DFT results

1. AsSeSn (C2/m): r2SCAN+rVV10 calculated density 5.38 g cm⁻³, ΔE vs. competing phases 109 meV atom⁻¹, cohesive energy 3.29 eV/atom
2. S₂TeY₂ (Immm): r2SCAN+rVV10 calculated density 4.11 g cm⁻³, ΔE vs. competing phases 15 meV atom⁻¹, cohesive energy 5.63 eV/atom
3. AlNaTe₂ (I4/mcm): r2SCAN+rVV10 calculated density 4.41 g cm⁻³, ΔE vs. competing phases -4 meV atom⁻¹, cohesive energy 3.27 eV/atom
4. AgO₂Pt (P2/m): r2SCAN calculated density 10.31 g cm⁻³, ΔE vs. competing phases 42 meV atom⁻¹, cohesive energy 4.00 eV/atom
5. AsMnPd (P6̄2m): r2SCAN calculated density 8.10 g cm⁻³, ΔE vs. competing phases 30 meV atom⁻¹, cohesive energy 3.83 eV/atom, DOS(EF) 0.29 per eV per atom
6. Pr₂Se₈Si₂Sn (Cc): r2SCAN calculated density 5.04 g cm⁻³, ΔE vs. competing phases -3 meV atom⁻¹
7. Ti2V2Co (I4/mmm): r2SCAN calculated density 6.13 g cm⁻³, ΔE vs. competing phases 21 meV atom⁻¹, cohesive energy 4.82 eV/atom, DOS(EF) 1.08 per eV per atom
8. γ-AlLiO₄Si: r2SCAN calculated density 2.60 g cm⁻³, ΔE vs. competing phases 29 meV atom⁻¹, cohesive energy 6.04 eV/atom; vs observed: AlLiO4Si (α-eucryptite): density = 2.67 g/cm³
9. MgRhSb (F4̄3m): PBEsol calculated density 7.02 g cm⁻³, ΔE vs. competing phases 34 meV atom⁻¹, DOS(EF) 0.58 per eV per atom
10. IrY₂ (Pnma): r2SCAN calculated density 8.37 g cm⁻³, ΔE vs. competing phases 27 meV atom⁻¹, cohesive energy 5.86 eV/atom, DOS(EF) 1.00 per eV per atom
11. Li3TeSe3Cl (R3m): r2SCAN+rVV10 calculated density 3.46 g cm⁻³, ΔE vs. competing phases 47 meV atom⁻¹, cohesive energy 3.14 eV/atom
12. stannite BeCu₂S₄Sn: r2SCAN+rVV10 calculated density 4.39 g cm⁻³, ΔE vs. competing phases 25 meV atom⁻¹, cohesive energy 4.11 eV/atom
13. antipovite (Cu₅O₁₀P₂): r2SCAN+U+rVV10 calculated density 4.89 g cm⁻³
14. AlInS₄Zn (P3m1), no spin: r2SCAN calculated density 3.72 g cm⁻³, cohesive energy 3.68 eV/atom
15. B₃NaS₅ (Pna2₁): r2SCAN+rVV10 calculated density 2.13 g cm⁻³, ΔE vs. competing phases 19 meV atom⁻¹, cohesive energy 4.61 eV/atom
16. Hf₃Si₂ (P4/mbm): r2SCAN calculated density 10.96 g cm⁻³, ΔE vs. competing phases -21 meV atom⁻¹, cohesive energy 6.53 eV/atom, DOS(EF) 0.64 per eV per atom; vs observed: density = 10.92 g/cm³ (U3Si2 type)
17. LiNi₄Sb₁₂ (Im3̄): r2SCAN calculated density 7.20 g cm⁻³, ΔE vs. competing phases 50 meV atom⁻¹, cohesive energy 3.11 eV/atom, DOS(EF) 0.56 per eV per atom
18. HgO₄Y₂ (C2/m): r2SCAN calculated density 7.08 g cm⁻³, ΔE vs. competing phases -16 meV atom⁻¹, cohesive energy 5.76 eV/atom
19. BaF₄Mg (C2/c): r2SCAN calculated density 4.23 g cm⁻³, ΔE vs. competing phases 74 meV atom⁻¹, cohesive energy 5.16 eV/atom; vs observed: BaF4Mg (Cmc21): density = 4.5 g/cm³
20. Co₂LiNi₅ (Fmm2): r2SCAN calculated density 8.20 g cm⁻³, ΔE vs. competing phases 32 meV atom⁻¹, cohesive energy 4.27 eV/atom, DOS(EF) 0.70 per eV per atom
21. Ti4CN2 (Cmcm): r2SCAN calculated density 5.19 g cm⁻³, ΔE vs. competing phases 94 meV atom⁻¹, cohesive energy 6.56 eV/atom, DOS(EF) 0.27 per eV per atom
22. orthorhombic MgGeN2 (Pna21): r2SCAN calculated density 4.41 g cm⁻³, ΔE vs. competing phases -257 meV atom⁻¹, cohesive energy 4.51 eV/atom; vs observed: density = 4.41 g/cm³ (X-ray density, X-ray powder diffraction)
23. calcium titanate-type Al₂MgO₄: r2SCAN calculated density 3.96 g cm⁻³, ΔE vs. competing phases 97 meV atom⁻¹, cohesive energy 6.05 eV/atom; vs observed: Al2MgO4 (Fd-3m): cohesive energy = 6.101 eV per atom; Al2MgO4 (spinel, Fd-3m): density = 3.59 g/cm³ (ceramic)
24. AgAs₃Sn₂ (Cc): r2SCAN+rVV10 calculated density 5.75 g cm⁻³, ΔE vs. competing phases 39 meV atom⁻¹, cohesive energy 3.22 eV/atom, DOS(EF) 0.01 per eV per atom
25. FeLa₆Tl₂ (C2/m): r2SCAN calculated density 7.56 g cm⁻³, ΔE vs. competing phases 40 meV atom⁻¹, cohesive energy 3.85 eV/atom, DOS(EF) 0.71 per eV per atom
26. BiMoO₄ (Cmcm): r2SCAN calculated density 7.54 g cm⁻³, ΔE vs. competing phases 8 meV atom⁻¹, cohesive energy 5.04 eV/atom, DOS(EF) 0.19 per eV per atom
27. Hf₅Te₄ (I4/m): r2SCAN calculated density 10.69 g cm⁻³, ΔE vs. competing phases 27 meV atom⁻¹, cohesive energy 5.26 eV/atom, DOS(EF) 0.58 per eV per atom
28. Cu₈Mn (I4/mmm): r2SCAN calculated density 8.78 g cm⁻³, ΔE vs. competing phases 20 meV atom⁻¹, cohesive energy 3.82 eV/atom, DOS(EF) 0.36 per eV per atom
29. SnTe (Pnma): r2SCAN+rVV10 calculated density 6.35 g cm⁻³, ΔE vs. competing phases 13 meV atom⁻¹, cohesive energy 3.26 eV/atom; vs observed: SnTe (Fm-3m): density = 6.48 g/cm³, cohesive energy = 2.94 eV per atom (heats of formation)
30. As₃Ti₅ (P6₃/mcm): r2SCAN calculated density 6.07 g cm⁻³, ΔE vs. competing phases 38 meV atom⁻¹, cohesive energy 4.97 eV/atom, DOS(EF) 0.66 per eV per atom
31. AlB2-type B₂Sc (P6/mmm): r2SCAN calculated density 3.67 g cm⁻³, ΔE vs. competing phases -463 meV atom⁻¹, cohesive energy 6.37 eV/atom, DOS(EF) 0.283 per eV per atom; vs observed: density = 3.67 g/cm³ (hexagonal, theoretical density)
32. MoSi2-type Al₂Os: r2SCAN calculated density 9.82 g cm⁻³, ΔE vs. competing phases -89 meV atom⁻¹, cohesive energy 5.72 eV/atom